Calculated properties

metathesis reaction RuH3(O)F + SiH4 → RuH4(O) + SiH3F in the gas phase / transition-state theory with Eckart tunneling on ωB97M-V//ωB97X-D3(BJ) (remark: not checked against measurements; a species has a lower, rearranged form) / log10 of the high-pressure-limit rate constant (cm³ molecule⁻¹ s⁻¹) at 100 °C: -16.4 / log10 of the high-pressure-limit rate constant (cm³ molecule⁻¹ s⁻¹) at 200 °C: -15.7 / log10 of the high-pressure-limit rate constant (cm³ molecule⁻¹ s⁻¹) at 300 °C: -15.3 / log10 of the high-pressure-limit rate constant (cm³ molecule⁻¹ s⁻¹) at 400 °C: -14.9
the gas-phase reaction InCl2(Me-amd) → InCl2 + Me-amd, Me-amd: N,N'-dimethylacetamidinato / a collision-limit estimate on PBE0-D3(BJ) (remark: not checked against measurements) / common logarithm of an upper bound on the high-pressure-limit rate constant in s⁻¹ at 200 °C: -15.8 / common logarithm of an upper bound on the high-pressure-limit rate constant in s⁻¹ at 300 °C: -9.5 / common logarithm of an upper bound on the high-pressure-limit rate constant in s⁻¹ at 400 °C: -5.1
amorphous oxide with a metal composition of In:Ga:Zn = 2:3:1, O atom (bonded to 1 In and 2 Ga at 1.84 to 2.26 Å), non-defective cell, melt-quench realization 3 / DFT (r2SCAN) (remark: such values missed their lab check; a learned potential made the glass) / NQCC C_Q for ¹⁷O: 6.33 MHz / EFG asymmetry parameter η: 0.42
gaseous Au(CO), name: carbonylgold / G0W0@ωB97X-D3(BJ)//ωB97X-D3(BJ) (remark: not checked against measurements) / binding energy of occupied level 1, counted from the highest, with levels of like energy grouped: 7.7 eV / binding energy of occupied level 2, counted from the highest, with levels of like energy grouped: 10.4 eV / binding energy of occupied level 3, counted from the highest, with levels of like energy grouped: 10.8 eV / binding energy of occupied level 4, counted from the highest, with levels of like energy grouped: 11.3 eV / binding energy of occupied level 5, counted from the highest, with levels of like energy grouped: 11.4 eV / binding energy of occupied level 6, counted from the highest, with levels of like energy grouped: 11.7 eV
monoclinic ZrO2, vacancy–calcium defect pair (VO–CaZr), charge -1, spin 1/2, on the O site with 3 Zr at a mean 2.09 Å, about C1 symmetry, nucleus: Zr with 7 O at 2.06 to 2.27 Å, 3.4 Å from the atom with the most spin / PBEsol on HSE06 geometries (remark: hardly checked against measurements for such a metal; the orbital term is left out, and may be large; the isotropic part lacks core polarization) / axial hyperfine parameter b of ⁹¹Zr (defined by A∥ = a + 2b): 0.45 MHz
SiO2 on Si0.75Ge0.25(110) strained to the silicon lattice, Si dangling bond (backed by three Si, a centre of the Pb family) with added OH near the interface, at a depth of 1.0 Å in the Si0.75Ge0.25 from interface 1 / hybrid DFT (HSE06) (remark: one site in one model; shallow levels aren't counted; a lower structure may be missing; its depth differs with its charge) / stable charge state across the Si0.75Ge0.25 band gap: 0.00 e
atomic F on the Ru/Si-terminated CsCl-type RuSi(110) surface, most favorable site of the most weakly adsorbed atom at a surface coverage of 5.5 F atoms per nm² (4 per supercell), the rest left on the surface / rev-vdW-DF2 (remark: metastable, as a structure with another adatom moved lies lower) / maximum displacement d_max of any host atom in response to all F in the supercell: 0.43 Å / total strain energy of the substrate in the simulation cell, arising from all its F atoms: 1.06 eV
4H-SiC, titanium–nitrogen defect pair (TiSi–NC), most stable geometry for each charge state / DFT (r2SCAN) (remark: not checked against measurements) / lowest principal value of the elastic dipole tensor for q = +1, EF = E_VBM (positive = expansive): -4.2 eV / elastic dipole tensor, middle principal component, q = +1, EF at VBM, positive if the defect expands the lattice: 4.4 eV / largest principal value of the elastic dipole tensor in charge state +1 with the Fermi level at the VBM (positive for lattice expansion): 10.0 eV
gaseous Zr(NCO)(NMe2)3, name: tris(dimethylamido)(isocyanato)zirconium / PBE0-D3(BJ)//ωB97X-D3(BJ) (remark: not checked against measurements) / ionisation energy (vertical): 7.83 eV / adiabatic ionization energy (AIE): 7.11 eV / adiabatic electron affinity: 0.05 eV / anion vertical detachment energy: 0.81 eV
O diffusion along the coincidence interface of Ir(111) with Ti-terminated TiN(111), matched at 16:13 surface cells, rotated by 13.9°, TiN strained by 0.8% and 0.8% / DFT (r2SCAN) (remark: this method missed its lab check; an idealized interface) / interstitial O migration energy along [-101]: 1.67 eV / interstitial O migration energy along [1-21]: 1.67 eV
interstitially incorporated Ag in amorphous Si4O5N2, q = +1 e, averaged over the simulation cells / DFT (r2SCAN) (remark: a learned potential made the glass) / Bader atomic charge of Ag at the TS of the hop: 0.78 e / total magnetic moment at the transition state of migration: 0.0 μ_B / nearest-neighbor distance of Ag at the transition state of migration: 2.39 Å / deformation energy of the glass at the diffusion transition state: 0.31 eV
decomposition of SiFI2* into SiI2* and F* over the Mo/Si-terminated (110) facet of MoSi2 in its tetragonal phase / r²SCAN+rVV10//rev-vdW-DF2 (remark: not checked against measurements) / surface reaction energy ΔE, each adsorbate in its own cell: 0.85 eV
InP, platinum on the indium site (PtIn), charge +1, spin 1, about Cs symmetry, nucleus: In with 4 P at 2.55 to 2.61 Å, 4.17 Å from the atom with the most spin / hybrid DFT (HSE06) (remark: the ground state is unsure; the isotropic part lacks core polarization) / smallest-magnitude principal value of the ¹¹⁵In hyperfine tensor: 43.9 MHz / intermediate-magnitude principal value of the ¹¹⁵In hyperfine tensor: 44.7 MHz / largest-magnitude principal component of the indium-115 hyperfine interaction: 64.4 MHz
SiH2Cl2 adsorbate on the silicon-terminated (111) face of NiSi2 already covered by 15.6 additional silicon atoms per square nanometer, supercell area of 1.15 nm² / rev-vdW-DF2 (remark: this method missed its lab check on clean surfaces) / adsorbate binding energy (negative = attractive): -0.31 eV / change in adsorption energy relative to the clean surface (positive = weaker binding): 0.04 eV
non-crystalline As2Se3, reaction Se-Se + H2 → Se-H + H-Se of one molecule with one Se-Se bond, 3-bond average, typical sites / r²SCAN+rVV10 (remark: this method missed its lab check on reaction energies; a learned potential made the glass; many such bonds gave no path) / ΔE_rxn (vs. free molecule + empty glass, negative = favourable): 0.13 eV
HNMe2 adsorbed on α-cristobalite SiO2(101) with 4.9 NH2 per nm², intact molecule, surface coverage 0.61 nm^-2 / r²SCAN+rVV10 (remark: the surface is metastable, as it has a lower form) / shortest N-H···N hydrogen bond length, from surface H to acceptor N: 2.13 Å
HfZrO4 in Pc, vacancy–tantalum defect pair (VHf–TaHf), polar orthorhombic, layer-by-layer Hf/Zr ordering on (001), defect charge -1 / DFT (r2SCAN) / Bader effective charge of an individual O atom at a distance of 3.1 Å from the defect center: -1.25 e / Bader effective charge of an individual Zr atom at a distance of 3.2 Å from the defect center: 2.67 e / Bader effective charge of an individual O atom at a distance of 3.2 Å from the defect center: -1.23 e / Bader effective charge of an individual O atom at a distance of 3.3 Å from the defect center: -1.26 e / Bader effective charge of an individual O atom at a distance of 3.4 Å from the defect center: -1.31 e / Bader effective charge of an individual O atom at a distance of 3.6 Å from the defect center: -1.32 e
MgO, sodium on the magnesium site (NaMg), charge 0, spin 1/2, about Cs symmetry, nucleus: O with 6 Mg at 2.09 to 2.14 Å, 2.88 Å from the atom with the most spin / hybrid DFT (HSE06) (remark: HSE06, which gave the structure, may spread the hole too far; its structure isn't quite that of the measured centre) / ¹⁷O A_iso: -3.94 MHz / axial component of the ¹⁷O hyperfine tensor, (A∥ − A_iso)/2: -10.4 MHz / ¹⁷O quadrupole coupling constant: -1.28 MHz / EFG asymmetry parameter η: 0.26 / Voronoi atomic spin population ρ: 0.061 electrons / l = 0 projected spin population in the atom's PAW sphere: 0.001 electrons
pristine Pt(111), ordered monolayer of the phosphonic acid C12H27O3P (R-PO(OH)2 → RPO3* + H2, R = dodecyl) / r²SCAN+rVV10 on rev-vdW-DF2 geometries (remark: this kind of calculation missed its lab check) / packing density with the lowest energy per molecule among 3.75, 4.28 and 5: 4.28 molecules/nm²
2H-MoTe2 (space group P63/mmc) with Re replacing 3.12% of the Mo atoms (4.1×10²⁰ cm⁻³), bulk layered crystal, periodic array of neutral dopants, at the undoped r2SCAN+rVV10 lattice, a competing form, site symmetry -6m2 / r²SCAN+rVV10 (remark: not checked against measurements) / energy relative to the lowest-energy form with site symmetry mm2: 0.08 eV / avg. NN bond length at the Re atom: 2.692 Å / Re offset from the regular lattice position: 0.00 Å / supercell magnetic moment per dopant atom: 0.67 μ_B
TiSi2 in Fddd, interstitial Cd / PBEsol on r²SCAN geometries (remark: not checked against measurements; it pushes an atom of Si off its site) / Cd defect formation energy (reference: elemental bulk Cd): 4.50 eV
tetragonal (P42/nmc) ZrO2 with Al on 12.5% of the cation sites and compensating vacancies on 3.12% of the O sites, clamped to the polar phase's (111) plane at +2% biaxial strain, in its own lowest orientation, one quasi-random Zr28Al4O62 cell / r²SCAN+rVV10 (remark: the tetragonal cell is distorted, and is tetragonal only on average) / mean Bader charge on Al atoms: 2.58 e / mean Bader charge on Zr atoms: 2.69 e / mean Bader charge on O atoms: -1.38 e
bare CaO(100) surface, reaction Ca* + 2 HCl(g) + TMEDA(g) → Ca vacancy holding 2 H + CaCl2(TMEDA)(g) (TMEDA = tetramethylethylenediamine) at a top Ca atom (originally bonded to 5 O), 1.37 nm² supercell / HSE06-D3(BJ)//r²SCAN+rVV10 (remark: not checked against measurements) / overall reaction energy, normalized per atom removed: -1.74 eV
amorphous InGaZnO4 cooled from the melt at 270 K/ps, mean spectrum of 8 random O atoms, defect-free quenched configuration #7, spectral broadening 1 eV, measured ZnO peak used as the energy calibration standard / r²SCAN with a full core hole (remark: not checked against measurements; a learned potential made the glass) / O K-edge peak absorption cross section (single peak): 0.95 Mb
adsorbed Cr monomer on ML 1T-PtSe2 / DFT (PBEsol) (remark: the same calculation in r2SCAN+rVV10 missed its lab check on metal adatoms; a closer site of lower spin may have been missed) / atomic adsorption energy with respect to the isolated atom (negative means binding): -1.957 eV
bare GaAs(110) surface, surface As atom (bonded to 3 Ga, and to Ta of the adsorbate; 0.1 Å below the adsorbate-free surface's top heavy atom) beside intact adsorbed Ta(NMe2)5, at a coverage of 0.74/nm² / r²SCAN ΔSCF on r²SCAN+rVV10 geometries (remark: its lab check passed, but had no case like this; its calibration, in a metal, may not carry over) / BE(As 3d5/2) relative to E_vac of the surface prior to adsorption (single-line experimental calibration): 45.40 eV
amorphous oxide with a metal composition of In:Ga:Zn = 1:4:1, Ga atom (bonded to 5 O; 3.56 Å from the defect) at an O vacancy holding one H (charge +1; as H on metal; the missing O was bonded to 1 In and 2 Ga; nearest metals Ga at 2.1 Å, In at 2.5 Å, Ga at 2.6 Å, Ga at 3.2 Å and Ga at 3.4 Å) / LAK on r²SCAN geometries (remark: such values missed their lab check; a learned potential made the glass) / ⁷¹Ga quadrupolar coupling constant C_Q: 13.8 MHz
gas-phase dissociative electron attachment e⁻ + SbCl3(PMe3) → SbCl2(PMe3) + Cl⁻ / PBE0-D3(BJ)//ωB97X-D3(BJ) (remark: not checked against measurements) / thermochemical threshold at 0 K: -0.18 eV
extra manganese atom in organosilicate glass (SiCOH) in which every Si bears one methyl group, q = +1 e, averaged over the simulation cells / DD-PBE0 on r²SCAN geometries (remark: not checked against measurements; the glass is a bond-switching model) / activation barrier for moving 10 Å from the ground-state site: 1.03 eV
amorphous HfO2 with 6.7 OH per nm², surface Hf atom (bonded to 6 O, and to N of the adsorbate; 3.1 Å below the adsorbate-free surface's top heavy atom) beside the adsorbed product of the step O-H* + O-Hf(C5H5)(NMe2)2* → (O)2Hf(C5H5)(NMe2)* + HNMe2 (earlier: HfCp(NMe2)3 binds at O-H and loses NMe2 as HNMe2), coverage 0.84 per nm² / PBEsol ΔSCF on r²SCAN+rVV10 geometries (remark: its lab check passed, but had no case like this; one small patch, and a learned potential made the glass; the product may have lower forms; less sure for a transition metal in a compound) / Hf 4f7/2 chemical shift referenced to the substrate's own Hf 4f7/2 line: 0.40 eV
MgZnO2 (Pmc21) with 12.5% of the Mg sites occupied by Mo (2.6×10²¹ cm⁻³), ordered alloy, periodic array of neutral dopants, at the undoped r2SCAN lattice, site symmetry 1 / DFT (r2SCAN) (remark: not checked against measurements; the host is distorted throughout the cell; another form is close in energy, and other methods may prefer it) / mean stress-free linear lattice strain: 0.587 % / linear strain along a after variable-cell relaxation: -0.416 % / fractional change in lattice parameter b upon cell relaxation: 1.371 % / c-axis lattice strain upon cell relaxation: 0.806 % / relative change in lattice parameter per unit dopant concentration: 2.22 Å3 / calculated change in Eg due only to the lattice strain from the dopants: -0.082 eV
pristine β-Si3N4(0001), C atom (bonded to 2 H, N and C; one of 6 alike) of intact adsorbed Ta(NtBu)(NEt2)3, at a coverage of 0.67/nm² / HSE06 ΔSCF on r²SCAN+rVV10 geometries (remark: its lab check passed, but had no case like this; the surface is metastable, as it has a lower form) / BE(C 1s) relative to E_vac of the surface prior to adsorption (single-line experimental calibration): 291.70 eV